[DFT (r2SCAN)] amorphous In-Ga-Zn oxide (In:Ga:Zn = 2:1:2), O atom (bonded to 1 Ga and 3 Zn; 2.79 Å from the defect) at interstitial H (charge -1; as H on metal; nearest metals Ga at 1.6 Å, Ga at 2.1 Å, Zn at 2.9 Å, Ga at 3.2 Å and Ga at 3.2 Å) (remark: such values missed their lab check; a learned potential made the glass; usually not the lowest form at this charge): ¹⁷O quadrupolar coupling constant C_Q = 2.13 MHz, electric field gradient asymmetry parameter = 0.86
[r2SCAN + T-matrix and Boltzmann transport] 4H-SiC (P63mc), O on C's site, 4H polytype, hexagonal (h) C site, charge +2, no free-carrier scattering, 1e20 defects/cm³, 300 K, relaxation-time approximation (remark: this method missed its lab check on dopants that give free carriers; the defect's scattering is probably a little low): cut-off frequency below which phonon modes account for 50% of the lattice heat conduction = 3.3 THz, Λph at 50% cumulative κph = 910 nm
[DFT (r2SCAN)] amorphous InGaZnO4 of low density (5.24 g/cm³), Zn atom (bonded to 3 O and 1 H; to 4 O without the defect; 1.75 Å from the defect) at interstitial H (charge -1; as H on metal; nearest metals Ga at 1.6 Å, Zn at 1.7 Å, In at 3.3 Å, Ga at 3.4 Å and In at 3.4 Å) (remark: such values missed their lab check; a learned potential made the glass; usually not the lowest form at this charge): ⁶⁷Zn NMR quadrupolar coupling parameter C_Q = -20.7 MHz, electric field gradient asymmetry parameter = 0.20
[transition-state theory on HSE06-D3(BJ)//r2SCAN+rVV10] a-SiO2 with an OH site density of 4.1 sites/nm², reaction O-H* + HfCp(NMe2)3 → O-Hf(C5H5)(NMe2)2* + HNMe2 (HfCp(NMe2)3 = (cyclopentadienyl)tris(dimethylamido)hafnium) at a full inhibitor layer of pivalic acid (bound by tBuCOOH + OH* → C5H9O2* + H2O; 2.8 per nm²), less one molecule per cell,, lateral cell area 1.45 nm², under 10 Pa of gas (remark: not checked against measurements; an unconfirmed saddle; one patch of a glass that a learned potential made; the separated products may be too high; the slab has a lower form; with estimated vibrations): lg(r_net / s⁻¹) per site, competing pathways excluded, T = 150 °C = -4.0, lg(r_net / s⁻¹) per site, competing pathways excluded, T = 250 °C = -4.2, lg(r_net / s⁻¹) per site, competing pathways excluded, T = 350 °C = -4.2
[DFT (LDA)] wurtzite AlN with 4.17% La on the cation sublattice, zero pressure, one Al46La2N48 SQS: c-axis longitudinal speed of sound under open-circuit conditions = 10.23 km s⁻¹
[r2SCAN molecular dynamics] (0001)-oriented ruthenium with 11.9 × 10¹⁴ chlorine atoms/cm² added to its bare surface, recoil ejection of Cl from the surface, outermost Cl atom with 1 Cl-Ru bond to the surface, recoil along the outward surface normal, 0.76 nm² cell, 0 K (remark: not checked against measurements): estimated kinetic energy remaining in the outward motion of Cl once free of the surface, given a recoil of 2.976 eV = 0.12 eV, estimated kinetic energy remaining in the outward motion of Cl once free of the surface, given a recoil of 4.286 eV = 1.41 eV
[ωB97M-V without VV10//ωB97X-D3(BJ)] gaseous MoO2Cl(OiPr), name: chloro(isopropoxo)dioxomolybdenum (remark: not checked against measurements): static isotropic electronic polarizability α_iso = 14.7 Å^3
[scalar-relativistic r2SCAN] an isolated pair of neutral Ca and Ag atoms, lowest electronic state found, spin-unrestricted: net unpaired electron count at an internuclear distance of 2 Å = 1, net unpaired electron count at an internuclear distance of 2.2 Å = 1, net unpaired electron count at an internuclear distance of 2.4 Å = 1
[r2SCAN-D4//ωB97X-D3(BJ)] H atom loss from gaseous AsH(NH2) to form As(NH2) (remark: not checked against measurements; a ground state's spin is unsure): ΔE_diss(0 K) = 2.88 eV
[r2SCAN+rVV10] freestanding (010)-oriented Hf0.5Zr0.5O2 thin film 4 cation layers thick, cut from the ferroelectric orthorhombic Pca2_1 phase, polar axis c, Hf and Zr in alternate planes, in-plane lattice relaxed, with areas as cut, bare (remark: this method missed its lab check): Δd_1,2/d_bulk (cation layers counted from the surface, average of both surfaces) = -4.2 %, Δd_2,3/d_bulk (cation layers counted from the surface, average of both surfaces) = 0.4 %
[HSE06 on r2SCAN geometries] GaAs (F-43m, #216), constant hydrostatic P = 4 GPa, tension ∥ [111], other σij relaxed, σ and ε referenced to the state under P alone (remark: on a coarse k-mesh that may miss the band edges): energy gap Eg at the strain of maximum r2SCAN stress = 0.00 eV
[RPBE + transition-state theory with r2SCAN vibrations] NiAl3 (Pnma, #62), exactly stoichiometric (remark: the same calculation in r2SCAN missed its lab check on diffusion in compounds; leaves out a mechanism that could be faster; a lower path may exist): Ea of the formula-unit net-transport diffusivity (not tracer) at 300 °C, ∥ b = 1.86 eV, log10 of the mass-transport (not tracer) diffusion coefficient of whole formula units in cm²/s at 100 °C along the b axis = -26.4, log10 of the mass-transport (not tracer) diffusion coefficient of whole formula units in cm²/s at 300 °C along the b axis = -17.6, log10 of the mass-transport (not tracer) diffusion coefficient of whole formula units in cm²/s at 400 °C along the b axis = -15.2
[HSE06//r2SCAN+rVV10] β-Si3N4(0001) with 6.0 NH2 and 6.0 NH per nm², after replacing 0.7 NH2 per nm² by Cl, 1.50 nm² surface cell: energy of the highest occupied electronic state in the slab's upper half, with the vacuum level at zero = -5.26 eV, conduction band minimum of the slab's upper half relative to vacuum = -0.68 eV
[r2SCAN+rVV10//rev-vdW-DF2] the reaction SiHI2* → SiI2* + H* on Co/Si-terminated CoSi2(110) (remark: the same calculation in rev-vdW-DF2 missed its lab check): activation energy from the adsorbed reactant = 0.28 eV
[DFT (r2SCAN)] amorphous In-Ga-Zn oxide (In:Ga:Zn = 1:1:2), Ga atom (bonded to 4 O; 3.27 Å from the defect) at interstitial H (charge -1; as H on metal; nearest metals Zn at 1.7 Å, In at 1.9 Å, Zn at 3.2 Å, Ga at 3.3 Å and Ga at 3.3 Å) (remark: not checked against measurements; a learned potential made the glass; usually not the lowest form at this charge; without the cell's charged background, about 0.2 eV higher per unit of positive charge; with the core hole its sign may differ): Ga 1s binding energy shift in the initial-state approximation, relative to the Ga mean in the pristine film = 0.09 eV, Ga 1s binding energy shift without final-state effects, relative to the same atom in the absence of the defect = -0.19 eV
[PBEsol with a finer k-mesh on r2SCAN+rVV10 geometries] shorted FeCAP made of (001)-oriented Pca21 Hf0.5Zr0.5O2 and Pt(110) electrodes, 8 cation planes thick, ordered alloy, fcc Pt strained to fit the film, abrupt single-domain model, polarization counted from cubic fluorite, polarized from bottom to top, with one O vacancy in the outermost layer at the top interface, one per 79 Å², neutral cell (remark: not checked against measurements; the electrode is strained by up to 5.7%; an electrode reconstructed; includes a change in the film far from the defect): formation energy of a vacancy with respect to O2 at 0 K, without correction = 2.73 eV
[optB88-vdW//rev-vdW-DF2] reaction dmap* → CH3CHCH2N(CH3)CH3* + O* on Al-terminated θ-CuAl2(001), dmap: 1-dimethylamino-2-propoxide (remark: not checked against measurements): surface reaction energy ΔE, each adsorbate in its own cell = -1.41 eV
[PBE0-D3(BJ)//ωB97X-D3(BJ)] dissociative ionization of gaseous C2F into C2 + F⁺ + 2 e⁻ by electron impact, parent molecule: fluoroethynyl radical (remark: not checked against measurements): 0 K thermochemical threshold energy = 22.43 eV
[rev-vdW-DF2] reaction C6H6* → CHCHCHCHCHCH* on Co(0001) (remark: not checked against measurements): surface reaction energy ΔE, each adsorbate in its own cell = 0.56 eV
[DFT (r2SCAN)] amorphous multicomponent oxide with In, Ga and Zn cations in a mole ratio of 3:1:1, O atom (bonded to 4 In and 1 Ga; to 3 In and 1 Ga without the defect; 3.44 Å from the defect) at interstitial H (charge +1; as a hydroxyl; nearest metals In at 2.5 Å, Zn at 2.6 Å, In at 2.8 Å, In at 2.8 Å and Zn at 2.8 Å) (remark: such values missed their lab check; a learned potential made the glass; includes a lasting rearrangement of the glass): ¹⁷O quadrupolar coupling constant C_Q = -2.79 MHz, electric field gradient asymmetry parameter = 0.75
[rev-vdW-DF2] the reaction MoO2I2* + Al* → MoO2I* + AlI* on Mo(321) precovered with 5.4 Al per nm², 1.11 nm² cell: transition-state Mo–I bond length for the bond being broken = 3.49 Å, forming I-Al bond distance at the TS = 2.96 Å, rigid-slab imaginary frequency at the first-order saddle point, given as a positive number = 38 cm^-1, Bader charge on the adsorbate in the transition state (net) = -2.60 e, zero-point energy correction to the forward activation energy = -0.01 eV
[scalar-relativistic PBE0] chlorine–iodine neutral-atom pair in isolation, lowest electronic state found, relative to the separated-atom limit (remark: not checked against measurements): pair potential V(r) at r = 2 Å = -1.138 eV, pair potential V(r) at r = 2.2 Å = -2.301 eV
[DLPNO-CCSD(T)/CBS//B3LYP-D4 plus ωB97M-V/SMD solvation with no outer waters] aqueous complexation reaction [In(NH3)3(H2O)3]3+ + NH3 = [In(NH3)4(H2O)2]3+ + H2O (remark: the same calculation in ωB97M-V/SMD missed its lab check; the method's mean absolute error on like measurements is 9.5 log units): binding constant expressed as log10 K at 25 °C = 6.3
[DFT-PBEsol] Cu(111) surface: vacuum work function = 4.93 eV